First-principles data

SrMnSn (space group P4/nmm), neutral Sn vacancy, 24-atom cell, from the pure elements by r2SCAN+rVV10 (remark: doubtful: it includes the strain energy of another functional's geometry) -> formation energy 3.26 eV
Si5C7 (space group Pm), neutral C vacancy (VC) (site 5 of 7), Si-rich limit, 24-atom supercell by MACE-MPA-0 (machine-learned potential) -> formation energy 1.12 eV
Ni5Rh2Co4 (space group P1) by DFT (r2SCAN) -> magnetic moment 1.18 μB per atom
Al3MgBa2Ge4 (space group C222), Ga replacing Al (GaAl) (5-fold site), substitution level 1/9 by DFT (r2SCAN) -> substitution energy 0.02 eV